SnGeO4 (Pnc2) | GGA-PBE | CBM effective mass: 0.16 m0
HfZr4O10 (I4/mmm) | SCAN | CBM effective mass: 0.88 m0
SrFCl (P4/nmm), on the lattice of BaFCl | GLLB-SC | CBM effective mass: 0.46 m0
BaPbTi2O6 (Pmm2), +1.5% biaxial strain in the (001) plane | GGA-PBE (remark: doubtful) | CBM effective mass: 0.70 m0
Na2S (P63/mmc), at 4 GPa | WC | CBM effective mass: 0.24 m0
CsRbSc2Se4 (C2/m) | GGA-PBE (remark: doubtful) | CBM effective mass: 0.66 m0
WO2F2 (Pmc21), +1% biaxial strain in the (100) plane | LDA (remark: doubtful) | CBM effective mass: 0.72 m0
Mo2SSe2Te (P3m1), +1.5% biaxial strain in the (0001) plane, other dimensions held | WC | CBM effective mass: 0.65 m0